Computed values

compound	space group	method	formation enthalpy [eV/atom]
Ba6NiCu	P-31c	SevenNet-l3i5 (machine-learned potential)	-0.04
ordered Cd0.6Hg0.4Se0.6S0.4	Cm, #8	r2SCAN	-0.54